First-principles data

r2SCAN+SOC predicts that SrCaGaSi (space group Amm2) has a mean density of states in a window of roughly ±0.4 eV centred on E_F of 0.354 states/eV per atom.

r2SCAN-L predicts that Si incorporated on the Al sublattice in L21 NbRu2Al (1/8 substitution) has a mean density of states in a window of roughly ±0.4 eV centred on E_F of 0.315 states/eV per atom.

HISS predicts that a neutral Pd-on-Ag antisite in CaPd2Ag4 (space group I4/mmm) (28-atom supercell) has a mean density of states in a window of roughly ±0.4 eV centred on E_F of 0.240 states/eV per atom.

r2SCAN+rVV10 gives Pt9Pd2Au (space group P4/mmm) a mean density of states in a window of roughly ±0.4 eV centred on E_F of 1.374 states/eV per atom.

SCAN+rVV10 gives TiTaCo2Al4 (space group P4mm) a mean density of states in a window of roughly ±0.4 eV centred on E_F of 0.627 states/eV per atom.

HSE12 predicts that Nb2W8Mo (space group C2/m) has a mean density of states in a window of roughly ±0.4 eV centred on E_F of 0.293 states/eV per atom.

optB88-vdW gives a neutral As interstitial in As10Te3 (space group R-3m) (52-atom supercell) a mean density of states in a window of roughly ±0.4 eV centred on E_F of 0.276 states/eV per atom.

DFT (PBEsol) predicts that Mg2NiGa3 (space group Cmcm) has a mean density of states in a window of roughly ±0.4 eV centred on E_F of 0.342 states/eV per atom.